First-principles data

PBE+D3(BJ) predicts that a 2D sheet of poitevinite (H2CuSO5) (2 layers) (remark: doubtful) has a work function of 6.59 eV. DFT-r2SCAN predicts that a slab model of the (001) surface of LuS (about 11 Å thick, with Y for the outermost Lu) has a work function of 2.45 eV.